{"compound": "ZrTl3Cd3", "space_group": "R-3m, no. 166", "system": "1:1 superlattice", "method": "LDA", "calculated band gap [eV]": 0.00}
{"compound": "RhPt2Ga2", "space_group": "Cmmm", "method": "PBEsol+DMFT", "maximum long-time d-shell magnetic moment in the paramagnetic phase [Bohr magnetons]": 0.003, "largest instantaneous d-electron local moment [Bohr magnetons]": 1.165, "QP mass enhancement": 1.025}
{"compound": "Al2SeSBr2", "space_group": "Pm, no. 6", "method": "evGW0@r2SCAN", "median photon energy hν for optical transitions [eV]": 9.516}
{"compound": "calcia (CaO)", "method": "AM05", "formation energy per atom [eV per atom]": -3.07, "measured": "formation enthalpy -635.09 kJ/mol"}
{"compound": "Ag4Si2TeSSe4", "space_group": "Cm, no. 8", "system": "1:1 superlattice", "method": "mBEEF", "remark": "doubtful: it includes the strain energy of another functional's geometry", "formation energy per atom [eV per atom]": -0.28}
{"compound": "BaLiAgGa", "space_group": "P21/m, no. 11", "system": "2:2 superlattice", "method": "PBEsol", "average DOS within approximately ±0.4 eV of the Fermi level [states/eV per atom]": 0.603}
{"compound": "BST50 (BaSrTi2O6)", "space_group": "Pmm2, no. 25", "system": "2:2 superlattice", "method": "PBEsol", "remark": "doubtful", "mh* (harmonic average over directions) [m_0]": 1.259}
{"compound": "TaNbSe2S2", "space_group": "Pm", "system": "2 + 2 superlattice", "method": "HSE06+D3(BJ)", "remark": "doubtful: this method may have relaxed the cell to another structure than the given one", "average DOS within approximately ±0.4 eV of the Fermi level [states/eV per atom]": 0.380}
{"compound": "V4MnCrAl2", "space_group": "P-4m2, no. 115", "system": "1:1 superlattice", "method": "PET-OMat-S (machine-learned potential)", "Debye temperature derived from elastic moduli [K]": 430.8}
{"compound": "Sr2SiGeO6", "space_group": "Pmma, no. 51", "system": "2:2 superlattice", "method": "BEEF-vdW", "mh* (harmonic average over directions) [m_0]": 1.205, "median photon energy hν for optical transitions [eV]": 9.652}
{"compound": "AlAg", "space_group": "P-3m1", "system": "4 + 4 superlattice", "method": "LDA", "bulk elastic modulus [GPa]": 105}
{"compound": "ZrSnS2TeSe", "space_group": "Pm, no. 6", "system": "1:1 superlattice", "method": "HISS+SOC", "average DOS within approximately ±0.4 eV of the Fermi level [states/eV per atom]": 0.134}
{"compound": "RbAlAsH", "space_group": "R3m, no. 160", "method": "PET-MAD-S 1.6+D3(BJ) (machine-learned potential)", "formation energy per atom [eV per atom]": -0.58}
{"compound": "BaEuCu2Se2F2", "space_group": "P4mm, no. 99", "system": "1:1 superlattice", "method": "MS-PBEl", "net magnetic moment μ [Bohr magnetons per atom]": 0.87}
{"compound": "Ga4TeSeS2", "space_group": "P3m1, no. 156", "system": "3:3 superlattice", "method": "PET-OMat-S+D3(BJ) (machine-learned potential)", "formation energy per atom [eV per atom]": -0.53}
{"compound": "Sr2Pt4SnGeSi2", "space_group": "P21/m, no. 11", "system": "2:2 superlattice", "method": "PBEsol", "formation energy per atom [eV per atom]": -0.87}